Simulation summary

Bis(ethylcyclopentadienyl)ruthenium adsorbed on a full inhibitor layer of N,N-dimethylaniline (bound by PhNMe2 → C8H10N* + ½ H2; 2.2 per nm²), less one molecule per cell, on clean (100) surface of TiN (in-plane cell area 1.78 nm²) was studied in transition-state theory on optB88-vdW//r2SCAN+rVV10 (remark: not checked against measurements; its electronic state is in doubt; with estimated vibrations), where its Arrhenius Ea for molecular desorption at 250 °C equals 1.46 eV, its lg(k_des/s⁻¹), molecular desorption, T = 150 °C equals 0.8, its lg(k_des/s⁻¹), molecular desorption, T = 250 °C equals 4.2 and its lg(k_des/s⁻¹), molecular desorption, T = 350 °C equals 6.4.
Within transition-state theory on rev-vdW-DF2//r2SCAN+rVV10, SiH2I2 adsorbed on a full inhibitor layer of butanethiol (bound by BuSH → C4H9* + S* + ½ H2; 2.7 per nm²), less one molecule per cell, on bare W(110) slab (in-plane cell area 1.48 nm²) (remark: not checked against measurements; with estimated vibrations) is found to have an Arrhenius Ea for molecular desorption at 400 °C of 2.79 eV, a lg(k_des/s⁻¹), molecular desorption, T = 250 °C of -9.7, a lg(k_des/s⁻¹), molecular desorption, T = 400 °C of -3.6 and a lg(k_des/s⁻¹), molecular desorption, T = 550 °C of 0.1.